Relaxed structures from a DFT study of the In vacancy at the In core of the 90° Shockley partial in InP (F-43m)

They can include metastable forms and reference structures, such as a clean host or a free molecule. Learned potentials proposed many of the starting structures, and made any amorphous part.

The defect in the dipole's cell (In287P288, charge -2, net moment 1 μB), relaxed in r2SCAN:
575
Lattice="20.4103 -20.5032 0.021 22.9027 20.5032 -0.0398 0 0 16.707" pbc="T T T"
P 21.27 -17.517 0.03
In 23.668 -16.656 0.034
P 16.289 -14.099 0.022
P 23.535 -14.096 0.02
In 18.707 -13.243 0.021
In 25.919 -13.2 0.015
P 11.414 -10.679 0.031
P 18.678 -10.679 0.014
P 25.884 -10.648 0.005
In 13.838 -9.807 0.014
In 21.092 -9.823 0.01
P 21.135 -7.262 0.004
P 28.308 -7.245 0.001
In 16.319 -6.394 0.004
In 23.546 -6.393 0.003
In 30.713 -6.408 0.015
In 9.013 -6.306 0.026
P 16.44 -3.837 0.001
P 23.686 -3.833 -0.004
P 30.79 -3.848 -0.002
P 8.988 -3.724 0.027
In 4.016 -2.981 0.028
In 18.884 -2.994 0
In 26.099 -2.953 -0.006
P 19.217 -0.447 0.018
In 1.216 0.436 0.046
In 21.651 0.436 0.002
In 14.027 0.544 0.01
P 36.896 2.932 -0.003
P 8.023 3.024 -0.005
P 22.008 2.983 -0.006
In 17.197 3.809 -0.011
In 39.309 3.842 -0.013
In 10.395 3.934 0.049
In 24.44 3.861 -0.006
P 17.366 6.372 -0.006
P 24.575 6.421 -0.003
P 31.874 6.351 0.025
In 19.763 7.245 -0.008
In 34.301 7.237 -0.002
In 27.006 7.269 0.004
P 12.655 9.82 -0.017
P 19.819 9.807 -0.004
P 27.061 9.839 -0.002
In 15.053 10.636 0.013
In 22.218 10.679 -0.007
In 29.486 10.706 0.009
P 15.023 13.177 0.049
P 22.196 13.24 -0.01
P 29.493 13.283 -0.007
In 17.406 14.039 -0.019
In 24.602 14.101 -0.011
P 24.503 16.66 -0.019
In 19.667 17.499 -0.03
P 3.648 -0.437 0.102
In 8.717 0.534 0.128
In 31.867 3.764 0.077
In 33.209 -3.084 0.224
P 33.98 -0.618 0.783
P 36.018 -0.632 1.725
P 12.706 -3.732 2.013
P 30.049 -0.471 2.01
P 15.447 -0.389 2.001
In 17.932 0.422 2.044
In 25.348 0.44 2.011
In 9.088 7.305 2.046
P 17.652 -17.512 2.107
In 20.062 -16.653 2.113
P 19.926 -14.097 2.106
P 27.112 -14.064 2.087
In 15.029 -13.281 2.109
In 22.332 -13.241 2.103
P 15.036 -10.698 2.104
P 22.294 -10.683 2.095
P 29.451 -10.658 2.084
In 31.86 -9.871 2.086
In 10.208 -9.779 2.122
In 17.46 -9.829 2.103
In 24.693 -9.812 2.094
P 17.51 -7.261 2.101
P 24.726 -7.257 2.087
P 31.844 -7.339 2.091
P 10.23 -7.192 2.117
In 19.937 -6.407 2.093
In 27.127 -6.396 2.086
In 12.661 -6.303 2.063
P 5.291 -3.802 2.12
P 20.076 -3.846 2.091
P 27.238 -3.842 2.077
In 36.538 -3.14 2.075
In 22.503 -2.97 2.079
In 29.648 -3.01 2.096
In 7.728 -2.912 2.149
In 15.184 -2.939 2.055
P 22.88 -0.425 2.058
In 4.95 0.442 2.123
In 40.893 0.442 2.067
P 11.374 2.782 2.055
P 4.457 2.976 2.093
P 18.385 2.958 2.068
P 25.671 2.99 2.061
In 35.541 3.705 2.075
In 20.801 3.836 2.07
In 28.145 3.804 2.077
In 6.825 3.887 2.061
In 13.603 3.901 2.086
P 35.508 6.308 2.073
P 13.811 6.445 2.079
P 20.957 6.397 2.08
P 28.224 6.38 2.079
In 16.209 7.244 2.086
In 30.665 7.222 2.122
In 23.367 7.269 2.083
P 16.239 9.794 2.1
P 23.428 9.833 2.083
P 30.698 9.81 2.095
In 18.625 10.663 2.086
In 25.843 10.696 2.084
P 18.591 13.217 2.086
P 25.835 13.263 2.079
In 20.979 14.088 2.076
In 28.257 14.134 2.084
P 20.864 16.645 2.065
In 23.254 17.511 2.061
P 22.905 20.061 2.066
In 34.241 -6.554 2.184
P 7.463 -0.35 2.204
P 33.032 2.888 2.205
P 34.201 -4.032 2.324
In 32.432 0.386 2.541
P 11.898 -0.302 3.791
In 37.087 0.404 4.017
In 10.358 3.958 4.025
P 19.159 -0.42 4.138
P 26.436 -0.429 4.136
P 39.597 -0.436 4.076
In 21.632 0.431 4.128
In 28.873 0.387 4.124
P 14.841 2.975 4.127
P 22.014 2.977 4.143
P 36.85 2.956 4.149
In 24.452 3.84 4.149
In 39.29 3.818 4.143
P 10.257 6.498 4.145
In 19.647 17.527 4.14
P 21.267 -17.523 4.197
In 23.665 -16.662 4.194
P 16.279 -14.12 4.191
P 23.525 -14.107 4.19
In 18.698 -13.258 4.19
In 25.917 -13.242 4.181
P 11.416 -10.698 4.2
P 18.678 -10.695 4.183
P 25.862 -10.69 4.181
In 13.83 -9.789 4.185
In 21.091 -9.834 4.182
In 28.256 -9.843 4.175
P 21.138 -7.275 4.174
P 28.251 -7.305 4.177
P 13.858 -7.205 4.167
In 30.661 -6.535 4.184
In 16.297 -6.361 4.177
In 23.544 -6.398 4.172
In 9.029 -6.273 4.212
P 30.666 -4.021 4.175
P 37.707 -3.89 4.2
P 16.391 -3.791 4.17
P 23.678 -3.843 4.161
P 9.066 -3.678 4.228
In 3.983 -2.987 4.191
In 18.853 -2.971 4.163
In 26.089 -2.972 4.165
In 11.594 -2.797 4.164
P 3.649 -0.435 4.158
In 1.213 0.43 4.164
In 14.342 0.434 4.162
P 29.336 2.938 4.184
P 7.952 3.123 4.19
In 17.233 3.823 4.165
P 31.868 6.335 4.229
P 17.378 6.383 4.176
P 24.583 6.407 4.159
In 19.773 7.25 4.172
In 34.301 7.212 4.169
In 12.648 7.309 4.159
In 27.012 7.261 4.164
P 12.643 9.844 4.169
P 19.819 9.809 4.174
P 27.067 9.834 4.166
In 15.055 10.622 4.198
In 22.216 10.68 4.17
In 29.493 10.708 4.178
P 15.033 13.155 4.242
P 22.186 13.24 4.166
P 29.508 13.291 4.169
In 17.395 14.061 4.178
In 24.591 14.097 4.161
P 24.477 16.656 4.153
In 31.84 3.744 4.304
In 32.998 -3.093 4.382
In 8.417 0.62 4.381
P 32.367 -0.657 4.881
In 11.05 0.592 5.938
P 30.206 -0.548 6.072
P 17.519 -7.261 6.248
P 20.075 -3.848 6.235
In 22.498 -2.975 6.243
In 29.587 -3.014 6.23
P 36.165 -0.478 6.188
P 22.839 -0.429 6.207
In 25.27 0.447 6.225
In 40.842 0.423 6.178
P 18.436 2.968 6.241
P 25.648 2.993 6.243
P 11.398 3.097 6.208
In 20.845 3.834 6.24
In 13.803 3.887 6.244
P 13.821 6.439 6.241
In 9.067 7.298 6.233
In 23.385 7.26 6.25
P 25.81 13.237 6.249
In 20.976 14.105 6.249
In 28.225 14.093 6.25
P 20.854 16.664 6.234
In 23.245 17.525 6.236
P 22.903 20.078 6.204
P 17.619 -17.525 6.275
In 20.036 -16.672 6.278
P 19.912 -14.112 6.28
P 27.089 -14.061 6.288
In 15.066 -13.252 6.282
In 22.318 -13.254 6.277
P 15.051 -10.681 6.266
P 22.281 -10.693 6.273
P 29.448 -10.662 6.266
In 31.853 -9.855 6.281
In 10.212 -9.8 6.292
In 17.473 -9.825 6.268
In 24.679 -9.819 6.264
P 24.708 -7.266 6.265
P 31.842 -7.323 6.287
P 10.23 -7.213 6.294
In 34.237 -6.51 6.342
In 19.942 -6.405 6.255
In 27.109 -6.411 6.264
In 12.665 -6.326 6.276
P 5.222 -3.852 6.281
P 27.196 -3.863 6.265
P 12.727 -3.745 6.282
In 7.639 -2.964 6.279
In 36.497 -3.023 6.279
In 15.211 -2.91 6.291
P 7.103 -0.444 6.326
P 15.515 -0.359 6.318
In 4.711 0.431 6.293
In 17.991 0.429 6.262
P 4.412 2.982 6.276
In 28.11 3.833 6.251
In 35.62 3.805 6.286
In 6.781 3.895 6.283
P 20.977 6.397 6.252
P 28.211 6.401 6.259
P 35.55 6.377 6.259
In 30.652 7.236 6.299
In 16.218 7.259 6.268
P 16.241 9.806 6.29
P 23.427 9.823 6.254
P 30.693 9.815 6.272
In 18.63 10.669 6.262
In 25.84 10.674 6.254
P 18.594 13.221 6.264
P 34.183 -3.985 6.427
P 33.194 2.919 6.392
In 33.775 0.404 6.688
P 10.521 -0.495 8.162
In 28.953 0.4 8.156
In 28.267 -9.804 8.347
P 13.892 -7.262 8.334
In 16.325 -6.407 8.344
P 16.465 -3.85 8.323
P 30.724 -3.886 8.343
P 23.652 -3.838 8.343
In 11.289 -2.965 8.289
In 18.905 -2.988 8.335
In 26.057 -2.952 8.338
P 19.286 -0.449 8.287
P 26.449 -0.42 8.305
P 39.78 -0.44 8.325
In 21.697 0.437 8.304
In 37.345 0.37 8.286
P 22.034 2.985 8.332
P 29.336 2.956 8.331
P 14.991 3.115 8.338
In 39.297 3.828 8.343
In 10.286 3.936 8.317
In 17.363 3.909 8.341
In 24.461 3.852 8.337
P 24.581 6.412 8.344
P 10.247 6.475 8.321
In 12.652 7.277 8.329
In 19.822 7.291 8.344
P 12.647 9.815 8.336
P 27.045 9.818 8.349
In 22.236 10.698 8.342
P 29.442 13.229 8.348
P 22.193 13.254 8.337
In 17.388 14.067 8.349
In 24.597 14.105 8.337
P 24.48 16.662 8.325
In 19.647 17.508 8.333
P 21.237 -17.528 8.372
In 23.628 -16.661 8.378
P 16.286 -14.111 8.375
P 23.515 -14.102 8.369
In 18.703 -13.253 8.373
In 25.895 -13.2 8.36
P 11.412 -10.701 8.385
P 18.673 -10.688 8.362
P 25.867 -10.653 8.357
In 13.838 -9.832 8.362
In 21.086 -9.829 8.361
P 21.123 -7.267 8.352
P 28.282 -7.259 8.353
In 8.954 -6.398 8.383
In 23.531 -6.397 8.351
In 30.684 -6.428 8.364
P 37.693 -3.892 8.362
P 8.863 -3.841 8.39
In 3.987 -2.985 8.376
P 3.615 -0.438 8.421
In 1.175 0.423 8.362
P 36.886 2.925 8.354
P 7.935 2.996 8.362
In 31.833 3.732 8.438
P 31.866 6.327 8.384
P 17.432 6.451 8.352
In 34.295 7.211 8.355
In 27.006 7.253 8.353
P 19.839 9.842 8.35
In 15.043 10.652 8.376
In 29.469 10.663 8.363
P 15.009 13.194 8.422
In 8.165 0.432 8.46
In 14.508 0.603 8.499
In 33.111 -3.064 8.55
P 33.789 -0.641 9.054
In 12.054 0.628 9.819
P 35.954 -0.526 10.219
P 12.762 -3.762 10.3
P 27.083 -14.053 10.438
P 22.286 -10.687 10.45
P 29.446 -10.65 10.433
In 31.86 -9.868 10.437
In 24.683 -9.814 10.449
P 17.509 -7.271 10.447
P 24.708 -7.26 10.44
P 31.849 -7.338 10.434
In 19.932 -6.409 10.444
In 27.109 -6.403 10.437
In 12.677 -6.338 10.393
P 27.195 -3.851 10.426
P 20.069 -3.847 10.441
In 22.491 -2.968 10.434
In 29.597 -3.016 10.426
In 36.509 -3.012 10.449
In 15.275 -2.944 10.399
P 15.88 -0.452 10.402
P 29.917 -0.472 10.352
P 22.82 -0.419 10.429
In 18.245 0.423 10.427
In 40.934 0.434 10.426
In 25.26 0.451 10.386
P 4.396 2.972 10.445
P 18.484 2.979 10.428
P 25.656 2.995 10.432
P 11.417 3.058 10.391
In 28.129 3.816 10.431
In 6.75 3.905 10.42
In 20.876 3.853 10.433
In 13.779 3.957 10.398
P 35.502 6.285 10.433
P 20.992 6.412 10.433
P 28.218 6.39 10.444
P 13.835 6.49 10.433
In 9.056 7.318 10.396
In 16.24 7.278 10.439
In 23.394 7.278 10.435
P 23.434 9.839 10.433
In 18.637 10.681 10.44
In 25.845 10.694 10.437
P 18.597 13.231 10.437
P 25.82 13.257 10.43
In 20.985 14.097 10.429
In 28.236 14.117 10.439
P 20.871 16.649 10.414
In 23.258 17.516 10.418
P 22.952 20.069 10.434
P 17.649 -17.52 10.463
In 20.056 -16.66 10.472
P 19.924 -14.102 10.461
In 15.024 -13.299 10.465
In 22.328 -13.246 10.462
P 15.036 -10.715 10.456
In 10.211 -9.793 10.477
In 17.459 -9.84 10.453
P 10.234 -7.204 10.467
P 5.243 -3.825 10.475
In 7.665 -2.932 10.512
In 4.814 0.429 10.523
In 35.551 3.671 10.45
In 30.664 7.211 10.479
P 16.248 9.821 10.457
P 30.699 9.8 10.452
In 34.229 -6.487 10.551
P 33.018 2.851 10.571
P 34.167 -3.958 10.678
P 7.257 -0.393 10.668
In 32.282 0.367 10.844
P 12.354 -0.459 12.129
In 37.248 0.405 12.302
In 11.654 -2.91 12.448
In 28.776 0.422 12.416
P 16.29 -14.11 12.549
In 18.706 -13.251 12.547
In 25.911 -13.241 12.548
P 18.679 -10.689 12.54
P 25.857 -10.689 12.536
In 13.833 -9.8 12.534
In 21.091 -9.829 12.538
In 28.252 -9.847 12.53
P 21.131 -7.269 12.531
P 28.245 -7.31 12.526
P 13.865 -7.218 12.512
In 30.661 -6.569 12.526
In 16.307 -6.384 12.534
In 23.537 -6.396 12.529
P 30.632 -4.052 12.496
P 37.726 -3.873 12.523
P 16.424 -3.82 12.529
P 23.66 -3.839 12.524
In 18.879 -2.974 12.529
In 26.07 -2.975 12.517
P 26.371 -0.425 12.508
P 39.735 -0.433 12.487
In 14.72 0.39 12.486
P 29.324 2.945 12.543
P 14.899 2.97 12.466
P 22.03 2.989 12.535
P 36.883 2.957 12.523
P 7.881 3.086 12.511
In 17.282 3.833 12.502
In 39.306 3.829 12.506
In 24.458 3.859 12.521
In 10.245 3.977 12.477
P 17.399 6.391 12.522
P 24.589 6.423 12.526
P 10.25 6.513 12.476
In 34.301 7.21 12.522
In 12.648 7.317 12.515
In 19.792 7.256 12.518
In 27.015 7.28 12.525
P 19.83 9.813 12.522
P 12.643 9.852 12.521
P 27.072 9.851 12.524
In 15.054 10.639 12.549
In 22.226 10.684 12.523
In 29.499 10.722 12.529
P 22.194 13.242 12.518
P 29.518 13.307 12.519
In 17.402 14.08 12.525
In 24.597 14.101 12.52
P 24.483 16.658 12.511
In 19.678 17.53 12.5
P 21.262 -17.525 12.563
In 23.66 -16.667 12.574
P 23.522 -14.11 12.552
P 11.416 -10.701 12.559
In 9.04 -6.251 12.555
P 9.084 -3.645 12.565
In 3.986 -2.982 12.564
P 3.667 -0.43 12.626
P 19.256 -0.432 12.597
In 1.236 0.431 12.564
In 21.688 0.44 12.555
P 31.867 6.326 12.59
P 15.036 13.175 12.586
In 31.843 3.732 12.658
In 32.931 -3.107 12.763
In 8.45 0.58 12.761
P 32.243 -0.619 13.39
In 10.975 0.595 13.948
P 30.185 -0.618 14.295
P 36.216 -0.473 14.454
P 11.379 3.081 14.537
In 13.753 3.89 14.535
P 17.64 -17.517 14.641
In 20.052 -16.66 14.649
P 19.921 -14.101 14.64
P 27.103 -14.058 14.645
In 15.073 -13.237 14.635
In 22.328 -13.248 14.64
P 15.052 -10.667 14.626
P 22.285 -10.688 14.629
P 29.456 -10.656 14.618
In 10.213 -9.781 14.644
In 17.476 -9.819 14.627
In 24.683 -9.82 14.624
In 31.86 -9.849 14.638
P 17.52 -7.257 14.619
P 24.709 -7.266 14.619
P 31.852 -7.312 14.639
P 10.238 -7.191 14.64
In 19.943 -6.404 14.62
In 27.113 -6.427 14.619
In 12.679 -6.331 14.621
P 27.191 -3.875 14.613
P 5.271 -3.82 14.637
P 12.755 -3.758 14.615
P 20.078 -3.847 14.615
In 29.596 -3.109 14.579
In 22.503 -2.974 14.619
In 36.532 -3.02 14.599
In 15.229 -2.941 14.629
P 22.859 -0.428 14.639
In 40.935 0.438 14.561
In 25.282 0.46 14.625
P 4.443 2.979 14.644
P 18.401 2.965 14.618
P 25.646 3.006 14.617
In 20.818 3.837 14.615
In 28.101 3.849 14.603
In 35.655 3.83 14.627
In 6.813 3.895 14.639
P 13.823 6.44 14.584
P 20.966 6.399 14.614
P 28.212 6.414 14.62
P 35.556 6.396 14.617
In 9.08 7.301 14.591
In 16.219 7.251 14.608
In 23.376 7.269 14.612
P 16.245 9.798 14.631
P 23.43 9.832 14.612
P 30.696 9.832 14.625
In 18.635 10.659 14.609
In 25.846 10.691 14.613
P 18.606 13.21 14.602
P 25.831 13.256 14.607
In 20.989 14.094 14.606
In 28.251 14.122 14.606
P 20.878 16.649 14.59
In 23.266 17.52 14.603
P 22.96 20.073 14.608
In 34.248 -6.503 14.688
In 7.688 -2.891 14.655
In 4.838 0.434 14.741
In 17.999 0.426 14.671
In 30.653 7.252 14.651
P 34.208 -3.963 14.767
P 15.519 -0.393 14.753
P 33.228 2.926 14.751
P 7.267 -0.376 14.852
In 33.895 0.436 15.057
P 11.365 -0.227 16.383
In 37.393 0.395 16.524
In 11.432 -2.789 16.638
P 26.595 -0.421 16.621
In 29.106 0.426 16.558
In 28.285 -9.796 16.705
P 13.882 -7.235 16.706
P 37.721 -3.92 16.678
P 39.796 -0.448 16.66
P 14.766 3.02 16.691
P 29.373 2.974 16.66
P 10.272 6.478 16.668
In 12.664 7.283 16.686
